Relaxed structures from a DFT study of the Si adatom on Si-terminated MnP-type PdSi(001)

They can include metastable forms and reference structures, such as a clean host or a free molecule. Learned potentials proposed many of the starting structures, and made any amorphous part.

A slab (Pd72Si85), relaxed in r2SCAN with the first 72 atoms held:
157
Lattice="10.3501 -11.1664 0 10.3501 11.1664 0 0 0 24" pbc="T T F"
Si 7.763 -6.566 6.5
Si 11.213 -6.566 6.5
Si 4.313 -0.982 6.5
Si 7.763 -0.982 6.5
Si 11.213 -0.982 6.5
Si 14.663 -0.982 6.5
Si 18.113 -0.982 6.5
Si 4.313 4.601 6.5
Si 7.763 4.601 6.5
Si 11.213 4.601 6.5
Si 14.663 4.601 6.5
Si 11.213 10.184 6.5
Pd 9.488 -8.358 7.228
Pd 12.938 -8.358 7.228
Pd 2.587 -2.775 7.228
Pd 6.038 -2.775 7.228
Pd 9.488 -2.775 7.228
Pd 12.938 -2.775 7.228
Pd 16.388 -2.775 7.228
Pd 6.038 2.808 7.228
Pd 9.488 2.808 7.228
Pd 12.938 2.808 7.228
Pd 16.388 2.808 7.228
Pd 9.488 8.391 7.228
Pd 6.038 -5.567 7.951
Pd 9.488 -5.567 7.951
Pd 12.938 -5.567 7.951
Pd 2.587 0.016 7.951
Pd 6.038 0.016 7.951
Pd 9.488 0.016 7.951
Pd 12.938 0.017 7.951
Pd 16.388 0.017 7.951
Pd 19.838 0.017 7.951
Pd 6.038 5.6 7.951
Pd 9.488 5.6 7.951
Pd 12.938 5.6 7.951
Si 11.213 -9.357 8.679
Si 4.313 -3.774 8.679
Si 7.763 -3.774 8.679
Si 11.213 -3.774 8.679
Si 14.663 -3.774 8.679
Si 4.313 1.809 8.679
Si 7.763 1.809 8.679
Si 11.213 1.809 8.679
Si 14.663 1.809 8.679
Si 18.113 1.809 8.679
Si 7.763 7.393 8.679
Si 11.213 7.393 8.679
Si 9.488 -7.393 9.565
Si 12.938 -7.393 9.565
Si 2.587 -1.809 9.565
Si 6.038 -1.809 9.565
Si 9.488 -1.809 9.565
Si 12.938 -1.809 9.565
Si 16.388 -1.809 9.565
Si 6.038 3.774 9.565
Si 9.488 3.774 9.565
Si 12.938 3.774 9.565
Si 16.388 3.774 9.565
Si 9.488 9.357 9.565
Pd 7.763 -5.6 10.294
Pd 11.213 -5.6 10.294
Pd 14.663 -5.6 10.294
Pd 0.863 -0.016 10.294
Pd 4.313 -0.017 10.294
Pd 7.763 -0.016 10.294
Pd 11.213 -0.017 10.294
Pd 14.663 -0.017 10.294
Pd 18.113 -0.017 10.294
Pd 7.763 5.567 10.294
Pd 11.213 5.567 10.294
Pd 14.663 5.567 10.294
Pd 18.103 2.738 10.931
Pd 7.735 2.781 10.944
Pd 11.238 -8.38 11.006
Pd 4.319 -2.795 10.998
Pd 7.766 -2.84 11.013
Pd 11.204 -2.821 10.952
Pd 14.657 -2.785 11.037
Pd 4.36 2.738 10.999
Pd 11.208 2.753 10.955
Pd 14.636 2.787 10.969
Pd 7.766 8.355 10.962
Pd 11.201 8.354 11.013
Si 9.514 -10.187 11.718
Si 12.923 -4.571 11.734
Si 9.473 0.969 11.691
Si 9.502 -4.674 11.81
Si 5.988 -4.631 11.839
Si 16.407 -4.607 11.775
Si 12.984 0.934 11.781
Si 16.359 0.903 11.793
Si 2.603 1.015 11.778
Si 6.044 0.964 11.824
Si 9.468 6.548 11.773
Si 12.959 6.565 11.792
Si 4.446 4.535 12.529
Si 7.667 -6.664 12.56
Si 11.228 -0.939 12.62
Si 18.254 -0.924 12.61
Si 11.158 4.547 12.555
Si 7.788 -1.097 12.653
Si 11.25 10.071 12.706
Si 11.185 -6.559 12.774
Si 14.737 -1.073 12.826
Si 4.293 -0.933 12.777
Si 14.594 4.606 12.803
Si 7.734 4.682 12.752
Pd 9.421 -8.339 13.214
Pd 9.409 2.844 13.163
Pd 16.342 2.814 13.183
Pd 12.999 -8.254 13.339
Pd 2.647 -2.756 13.329
Pd 9.648 -2.79 13.305
Pd 12.653 -2.759 13.342
Pd 16.548 -2.768 13.341
Pd 5.959 -2.74 13.349
Pd 12.896 2.807 13.254
Pd 9.298 8.398 13.334
Pd 6.236 2.82 13.386
Pd 13.225 -5.518 13.974
Pd 9.453 0.027 14.053
Pd 16.693 -0.021 14.145
Pd 2.452 0.197 14.059
Pd 20.101 0.165 14.089
Pd 9.65 5.64 14.148
Pd 12.673 5.554 14.109
Pd 6.129 -5.728 14.199
Pd 9.216 -5.746 14.151
Pd 6.25 0.065 14.174
Pd 13.025 0.058 14.195
Pd 5.775 5.699 14.185
Si 7.797 -3.832 14.599
Si 14.631 -3.536 14.611
Si 11.136 1.682 14.643
Si 4.415 1.505 14.819
Si 11.248 -9.137 14.938
Si 11.171 7.522 14.896
Si 8.031 1.831 14.975
Si 17.871 1.92 14.953
Si 7.736 6.911 14.963
Si 4.521 3.844 15.24
Si 17.994 -1.871 15.332
Si 11.213 -5.376 15.404
Si 13.885 2.029 15.414
Si 15.969 3.277 15.545
Si 13.53 7.403 15.458
Si 9.35 -7.887 15.645
Si 11.233 -3.048 15.582
Si 9.168 -1.829 15.589
Si 9.701 3.601 15.573
Si 9.989 9.489 15.621
Si 5.517 -3.872 15.706
Si 13.29 -1.883 15.686
Si 12.206 3.664 15.686
Si 12.599 -7.267 15.835
Si 6.725 -1.861 15.752

A slab (Pd72Si85), relaxed in r2SCAN with the first 72 atoms held:
157
Lattice="10.3501 -11.1664 0 10.3501 11.1664 0 0 0 24" pbc="T T F"
Si 7.763 -6.566 6.5
Si 11.213 -6.566 6.5
Si 4.313 -0.982 6.5
Si 7.763 -0.982 6.5
Si 11.213 -0.982 6.5
Si 14.663 -0.982 6.5
Si 18.113 -0.982 6.5
Si 4.313 4.601 6.5
Si 7.763 4.601 6.5
Si 11.213 4.601 6.5
Si 14.663 4.601 6.5
Si 11.213 10.184 6.5
Pd 9.488 -8.358 7.228
Pd 12.938 -8.358 7.228
Pd 2.587 -2.775 7.228
Pd 6.038 -2.775 7.228
Pd 9.488 -2.775 7.228
Pd 12.938 -2.775 7.228
Pd 16.388 -2.775 7.228
Pd 6.038 2.808 7.228
Pd 9.488 2.808 7.228
Pd 12.938 2.808 7.228
Pd 16.388 2.808 7.228
Pd 9.488 8.391 7.228
Pd 6.038 -5.567 7.951
Pd 9.488 -5.567 7.951
Pd 12.938 -5.567 7.951
Pd 2.587 0.016 7.951
Pd 6.038 0.016 7.951
Pd 9.488 0.016 7.951
Pd 12.938 0.017 7.951
Pd 16.388 0.017 7.951
Pd 19.838 0.017 7.951
Pd 6.038 5.6 7.951
Pd 9.488 5.6 7.951
Pd 12.938 5.6 7.951
Si 11.213 -9.357 8.679
Si 4.313 -3.774 8.679
Si 7.763 -3.774 8.679
Si 11.213 -3.774 8.679
Si 14.663 -3.774 8.679
Si 4.313 1.809 8.679
Si 7.763 1.809 8.679
Si 11.213 1.809 8.679
Si 14.663 1.809 8.679
Si 18.113 1.809 8.679
Si 7.763 7.393 8.679
Si 11.213 7.393 8.679
Si 9.488 -7.393 9.565
Si 12.938 -7.393 9.565
Si 2.587 -1.809 9.565
Si 6.038 -1.809 9.565
Si 9.488 -1.809 9.565
Si 12.938 -1.809 9.565
Si 16.388 -1.809 9.565
Si 6.038 3.774 9.565
Si 9.488 3.774 9.565
Si 12.938 3.774 9.565
Si 16.388 3.774 9.565
Si 9.488 9.357 9.565
Pd 7.763 -5.6 10.294
Pd 11.213 -5.6 10.294
Pd 14.663 -5.6 10.294
Pd 0.863 -0.016 10.294
Pd 4.313 -0.017 10.294
Pd 7.763 -0.016 10.294
Pd 11.213 -0.017 10.294
Pd 14.663 -0.017 10.294
Pd 18.113 -0.017 10.294
Pd 7.763 5.567 10.294
Pd 11.213 5.567 10.294
Pd 14.663 5.567 10.294
Pd 7.772 -2.845 10.931
Pd 7.79 8.364 10.944
Pd 11.218 -8.369 11.037
Pd 4.287 -2.797 11.006
Pd 11.239 -2.796 10.969
Pd 14.668 -2.83 10.955
Pd 7.76 2.744 11.013
Pd 4.321 2.762 10.952
Pd 11.206 2.788 10.998
Pd 14.674 2.771 11.013
Pd 18.11 2.772 10.962
Pd 11.165 8.321 10.999
Si 6.011 -4.604 11.718
Si 16.402 -4.614 11.691
Si 2.602 1.012 11.734
Si 9.469 -10.19 11.775
Si 9.516 -4.681 11.793
Si 12.891 -4.649 11.781
Si 6.023 0.909 11.81
Si 9.538 0.952 11.838
Si 12.916 0.981 11.792
Si 16.407 0.965 11.773
Si 9.482 6.548 11.824
Si 12.923 6.598 11.779
Si 11.079 10.118 12.529
Si 7.621 -6.507 12.61
Si 14.647 -6.523 12.62
Si 7.858 -1.081 12.56
Si 14.718 -1.036 12.555
Si 7.736 4.487 12.653
Si 14.625 4.486 12.707
Si 11.138 -6.656 12.827
Si 4.34 -0.976 12.774
Si 11.281 -0.977 12.803
Si 18.141 -0.901 12.752
Si 11.232 4.65 12.777
Pd 6.105 -2.756 13.214
Pd 9.533 -2.769 13.183
Pd 16.465 -2.739 13.163
Pd 9.327 -8.351 13.341
Pd 12.98 -2.776 13.254
Pd 2.525 -2.671 13.338
Pd 2.872 2.825 13.342
Pd 5.877 2.793 13.305
Pd 9.566 2.844 13.349
Pd 12.877 2.827 13.329
Pd 16.577 2.814 13.334
Pd 9.289 8.404 13.386
Pd 2.3 0.065 13.974
Pd 9.182 -5.605 14.146
Pd 5.774 -5.419 14.089
Pd 13.202 -0.029 14.109
Pd 16.226 0.057 14.148
Pd 6.072 5.61 14.053
Pd 13.073 5.78 14.06
Pd 12.85 -5.526 14.194
Pd 6.309 -0.162 14.151
Pd 9.396 -0.144 14.2
Pd 20.101 0.116 14.185
Pd 9.274 5.649 14.174
Si 11.245 -9.119 14.611
Si 14.74 -3.901 14.644
Si 7.727 1.751 14.599
Si 11.111 7.088 14.82
Si 4.278 -3.553 14.938
Si 14.705 1.939 14.896
Si 8.006 -3.663 14.953
Si 18.14 1.328 14.964
Si 7.494 7.415 14.975
Si 11.004 9.427 15.24
Si 7.88 -7.455 15.331
Si 11.992 -3.554 15.415
Si 4.312 0.208 15.404
Si 9.908 -2.305 15.544
Si 12.348 1.818 15.461
Si 6.176 -2.304 15.646
Si 16.175 -1.982 15.573
Si 4.291 2.536 15.582
Si 6.356 3.754 15.589
Si 15.885 3.906 15.622
Si 12.585 -7.466 15.685
Si 13.671 -1.919 15.686
Si 10.009 1.712 15.703
Si 2.926 -1.684 15.834
Si 8.799 3.722 15.752

A slab (Pd72Si85), relaxed in r2SCAN with the first 72 atoms held:
157
Lattice="10.3501 -11.1664 0 10.3501 11.1664 0 0 0 24" pbc="T T F"
Si 7.763 -6.566 6.5
Si 11.213 -6.566 6.5
Si 4.313 -0.982 6.5
Si 7.763 -0.982 6.5
Si 11.213 -0.982 6.5
Si 14.663 -0.982 6.5
Si 18.113 -0.982 6.5
Si 4.313 4.601 6.5
Si 7.763 4.601 6.5
Si 11.213 4.601 6.5
Si 14.663 4.601 6.5
Si 11.213 10.184 6.5
Pd 9.488 -8.358 7.228
Pd 12.938 -8.358 7.228
Pd 2.587 -2.775 7.228
Pd 6.038 -2.775 7.228
Pd 9.488 -2.775 7.228
Pd 12.938 -2.775 7.228
Pd 16.388 -2.775 7.228
Pd 6.038 2.808 7.228
Pd 9.488 2.808 7.228
Pd 12.938 2.808 7.228
Pd 16.388 2.808 7.228
Pd 9.488 8.391 7.228
Pd 6.038 -5.567 7.951
Pd 9.488 -5.567 7.951
Pd 12.938 -5.567 7.951
Pd 2.587 0.016 7.951
Pd 6.038 0.016 7.951
Pd 9.488 0.016 7.951
Pd 12.938 0.017 7.951
Pd 16.388 0.017 7.951
Pd 19.838 0.017 7.951
Pd 6.038 5.6 7.951
Pd 9.488 5.6 7.951
Pd 12.938 5.6 7.951
Si 11.213 -9.357 8.679
Si 4.313 -3.774 8.679
Si 7.763 -3.774 8.679
Si 11.213 -3.774 8.679
Si 14.663 -3.774 8.679
Si 4.313 1.809 8.679
Si 7.763 1.809 8.679
Si 11.213 1.809 8.679
Si 14.663 1.809 8.679
Si 18.113 1.809 8.679
Si 7.763 7.393 8.679
Si 11.213 7.393 8.679
Si 9.488 -7.393 9.565
Si 12.938 -7.393 9.565
Si 2.587 -1.809 9.565
Si 6.038 -1.809 9.565
Si 9.488 -1.809 9.565
Si 12.938 -1.809 9.565
Si 16.388 -1.809 9.565
Si 6.038 3.774 9.565
Si 9.488 3.774 9.565
Si 12.938 3.774 9.565
Si 16.388 3.774 9.565
Si 9.488 9.357 9.565
Pd 7.763 -5.6 10.294
Pd 11.213 -5.6 10.294
Pd 14.663 -5.6 10.294
Pd 0.863 -0.016 10.294
Pd 4.313 -0.017 10.294
Pd 7.763 -0.016 10.294
Pd 11.213 -0.017 10.294
Pd 14.663 -0.017 10.294
Pd 18.113 -0.017 10.294
Pd 7.763 5.567 10.294
Pd 11.213 5.567 10.294
Pd 14.663 5.567 10.294
Pd 7.781 -2.834 10.939
Pd 11.22 -8.375 11.029
Pd 4.285 -2.793 11.019
Pd 11.258 -2.809 10.953
Pd 14.641 -2.814 10.959
Pd 7.726 2.747 11.006
Pd 4.343 2.755 10.964
Pd 11.191 2.793 10.985
Pd 14.703 2.771 11
Pd 18.098 2.772 10.965
Pd 11.178 8.309 11.006
Pd 7.783 8.371 10.963
Si 6.021 -4.581 11.715
Si 16.392 -4.583 11.685
Si 2.609 1.003 11.732
Si 9.469 -10.21 11.774
Si 9.515 -4.669 11.789
Si 12.897 -4.654 11.797
Si 9.496 0.979 11.793
Si 12.936 0.978 11.752
Si 16.411 0.969 11.783
Si 9.464 6.549 11.828
Si 12.923 6.54 11.83
Si 6.043 0.895 11.865
Si 11.11 10.108 12.525
Si 7.654 -6.513 12.611
Si 7.903 -1.055 12.589
Si 14.646 -0.998 12.585
Si 7.684 4.517 12.633
Si 4.327 4.617 12.641
Si 11.335 -0.967 12.696
Si 14.683 4.558 12.655
Si 11.152 -6.661 12.803
Si 4.372 -0.989 12.793
Si 18.14 -0.917 12.758
Si 11.153 4.641 12.77
Pd 6.123 -2.738 13.23
Pd 9.585 -2.734 13.16
Pd 16.393 -2.703 13.167
Pd 12.936 2.865 13.215
Pd 9.343 -8.37 13.323
Pd 12.948 -2.76 13.276
Pd 2.85 2.82 13.324
Pd 9.499 2.812 13.344
Pd 16.55 2.836 13.342
Pd 5.938 2.791 13.36
Pd 9.345 8.411 13.389
Pd 12.876 8.393 13.375
Pd 2.341 0.013 13.96
Pd 9.244 -5.61 14.13
Pd 5.838 -5.416 14.089
Pd 13.163 0.098 14.142
Pd 16.233 0.074 14.141
Pd 6.048 5.695 14.071
Pd 12.827 -5.52 14.195
Pd 6.37 -0.164 14.217
Pd 9.577 -0.062 14.157
Pd 20.118 0.077 14.19
Pd 13.013 5.568 14.195
Pd 9.186 5.655 14.187
Si 11.245 -9.174 14.604
Si 14.674 -3.871 14.691
Si 11.242 1.668 14.752
Si 11.117 7.004 14.844
Si 4.31 -3.604 14.938
Si 7.838 1.648 14.855
Si 7.513 7.502 14.931
Si 8.104 -3.653 14.958
Si 18.159 1.328 14.959
Si 14.696 1.977 14.957
Si 11.048 9.365 15.248
Si 7.999 -7.46 15.325
Si 4.341 0.205 15.411
Si 12.067 -3.538 15.496
Si 9.997 -2.225 15.496
Si 4.215 2.543 15.519
Si 16.195 -1.94 15.571
Si 12.732 3.314 15.634
Si 6.176 3.873 15.611
Si 16.035 3.906 15.639
Si 12.51 -7.478 15.669
Si 6.23 -2.366 15.657
Si 13.71 -1.852 15.731
Si 8.526 3.697 15.744
Si 2.97 -1.716 15.842

A slab (Pd72Si85), relaxed in r2SCAN with the first 72 atoms held:
157
Lattice="10.3501 -11.1664 0 10.3501 11.1664 0 0 0 24" pbc="T T F"
Si 7.763 -6.566 6.5
Si 11.213 -6.566 6.5
Si 4.313 -0.982 6.5
Si 7.763 -0.982 6.5
Si 11.213 -0.982 6.5
Si 14.663 -0.982 6.5
Si 18.113 -0.982 6.5
Si 4.313 4.601 6.5
Si 7.763 4.601 6.5
Si 11.213 4.601 6.5
Si 14.663 4.601 6.5
Si 11.213 10.184 6.5
Pd 9.488 -8.358 7.228
Pd 12.938 -8.358 7.228
Pd 2.587 -2.775 7.228
Pd 6.038 -2.775 7.228
Pd 9.488 -2.775 7.228
Pd 12.938 -2.775 7.228
Pd 16.388 -2.775 7.228
Pd 6.038 2.808 7.228
Pd 9.488 2.808 7.228
Pd 12.938 2.808 7.228
Pd 16.388 2.808 7.228
Pd 9.488 8.391 7.228
Pd 6.038 -5.567 7.951
Pd 9.488 -5.567 7.951
Pd 12.938 -5.567 7.951
Pd 2.587 0.016 7.951
Pd 6.038 0.016 7.951
Pd 9.488 0.016 7.951
Pd 12.938 0.017 7.951
Pd 16.388 0.017 7.951
Pd 19.838 0.017 7.951
Pd 6.038 5.6 7.951
Pd 9.488 5.6 7.951
Pd 12.938 5.6 7.951
Si 11.213 -9.357 8.679
Si 4.313 -3.774 8.679
Si 7.763 -3.774 8.679
Si 11.213 -3.774 8.679
Si 14.663 -3.774 8.679
Si 4.313 1.809 8.679
Si 7.763 1.809 8.679
Si 11.213 1.809 8.679
Si 14.663 1.809 8.679
Si 18.113 1.809 8.679
Si 7.763 7.393 8.679
Si 11.213 7.393 8.679
Si 9.488 -7.393 9.565
Si 12.938 -7.393 9.565
Si 2.587 -1.809 9.565
Si 6.038 -1.809 9.565
Si 9.488 -1.809 9.565
Si 12.938 -1.809 9.565
Si 16.388 -1.809 9.565
Si 6.038 3.774 9.565
Si 9.488 3.774 9.565
Si 12.938 3.774 9.565
Si 16.388 3.774 9.565
Si 9.488 9.357 9.565
Pd 7.763 -5.6 10.294
Pd 11.213 -5.6 10.294
Pd 14.663 -5.6 10.294
Pd 0.863 -0.016 10.294
Pd 4.313 -0.017 10.294
Pd 7.763 -0.016 10.294
Pd 11.213 -0.017 10.294
Pd 14.663 -0.017 10.294
Pd 18.113 -0.017 10.294
Pd 7.763 5.567 10.294
Pd 11.213 5.567 10.294
Pd 14.663 5.567 10.294
Pd 7.777 -2.82 10.94
Pd 11.222 -2.811 10.941
Pd 11.201 -8.369 11.029
Pd 4.278 -2.787 11.002
Pd 14.651 -2.821 10.987
Pd 4.329 2.769 10.964
Pd 7.722 2.763 10.971
Pd 11.241 2.799 10.998
Pd 14.725 2.759 11.024
Pd 18.087 2.76 10.952
Pd 11.192 8.3 11
Pd 7.791 8.353 10.973
Si 16.411 -4.623 11.749
Si 6.022 -4.536 11.671
Si 2.599 1.03 11.717
Si 9.464 -10.199 11.769
Si 9.513 -4.682 11.795
Si 12.892 -4.639 11.784
Si 6.033 0.915 11.844
Si 9.495 0.932 11.757
Si 16.411 0.937 11.788
Si 12.945 0.998 11.767
Si 9.494 6.521 11.845
Si 12.922 6.566 11.846
Si 11.078 10.081 12.538
Si 7.649 -6.53 12.583
Si 7.865 -1.035 12.608
Si 14.654 -1.04 12.62
Si 14.771 4.556 12.64
Si 11.223 -0.95 12.675
Si 18.172 -0.954 12.712
Si 7.725 4.522 12.68
Si 4.317 4.641 12.659
Si 11.09 -6.659 12.823
Si 4.332 -0.949 12.801
Si 11.323 4.624 12.788
Pd 6.083 -2.672 13.203
Pd 9.568 -2.745 13.167
Pd 16.447 -2.749 13.22
Pd 9.464 2.803 13.188
Pd 9.269 -8.357 13.331
Pd 12.842 -2.751 13.264
Pd 2.802 2.849 13.32
Pd 5.935 2.834 13.279
Pd 2.532 -2.698 13.36
Pd 12.98 2.809 13.352
Pd 16.582 2.78 13.387
Pd 9.35 8.4 13.377
Pd 2.287 0.076 13.936
Pd 6.005 -5.324 14.016
Pd 9.152 -5.609 14.148
Pd 13.043 0.023 14.106
Pd 16.305 0.01 14.144
Pd 9.49 5.459 14.144
Pd 13.256 5.588 14.122
Pd 12.792 -5.531 14.195
Pd 6.352 -0.075 14.234
Pd 9.483 -0.025 14.163
Pd 20.089 0.113 14.186
Pd 6.103 5.622 14.161
Si 11.176 -9.137 14.603
Si 14.626 -3.887 14.595
Si 11.217 1.705 14.735
Si 4.279 -3.565 14.893
Si 7.974 -3.615 14.899
Si 14.704 1.747 14.859
Si 7.779 1.908 14.92
Si 18.158 1.351 15.004
Si 7.421 7.458 15.138
Si 10.906 9.351 15.186
Si 4.254 0.195 15.387
Si 7.923 -7.462 15.458
Si 11.941 -3.566 15.471
Si 9.887 -2.21 15.51
Si 4.138 2.53 15.536
Si 15.925 4.028 15.514
Si 6.141 -2.273 15.64
Si 16.069 -1.975 15.615
Si 9.716 3.368 15.571
Si 6.209 3.643 15.601
Si 12.452 -7.471 15.674
Si 13.607 -1.905 15.694
Si 9.691 7.333 15.707
Si 2.828 -1.759 15.79
Si 13.633 3.613 15.868
